Simulation summary

gaseous Rh(hfac)(CO), hfac: hexafluoroacetylacetonate | r²SCAN-D4//ωB97X-D3(BJ) | energy of the triplet relative to the singlet 31.2 kJ/mol
gaseous HfEt2 | ωB97M-V//PBE0-D3(BJ) | energy of the triplet relative to the singlet 56.9 kJ/mol